monoclinic PbNb5Se8 in No. 12
functional: r2SCAN
ΔEf: -0.90 eV per atom

monoclinic Cs3AgAuI5 in No. 9
functional: r2SCAN+rVV10
formation energy with respect to competing phases: 56 meV/atom

triclinic ZnTiH2Se4 in No. 2, element: Se
functional: r2SCAN, initial state alone
mean Se 3d5/2 core-electron binding energy (CEBE) neglecting final-state effects: 53.04 eV
span of 3d5/2 core-level energies over all selenium sites without final-state effects: 1.52 eV

tetragonal BiPtBr in No. 129
functional: r2SCAN+D4
volume per atom: 25.4 A^3/atom

MgBeSiO4 in I-4
functional: r2SCAN
ΔEf: -2.99 eV per atom

monoclinic Sr3Ru(CN)4 in No. 8
functional: r2SCAN+rVV10
mass density: 3.86 g/cm3
crystal binding energy relative to isolated atoms: 5.82 eV per atom

tetragonal Sc2Mg in No. 139
functional: PBEsol
largest site-resolved magnetic moment: 0.31 Bohr magnetons
magnetization: 0.16 T
magnitude of the spin polarization at the Fermi level: 36 %
energy change from FM to the most stable non-FM ordering: 6 meV per magnetic atom

Cu3TiS4 in P-43m
functional: r2SCAN+rVV10
remark: the magnetic order is undecided
largest site-resolved magnetic moment: 0.15 Bohr magnetons
magnetization: 0.06 T
magnitude of the spin polarization at the Fermi level: 57 %
energy change from FM to the most stable non-FM ordering: 3.7 meV per magnetic atom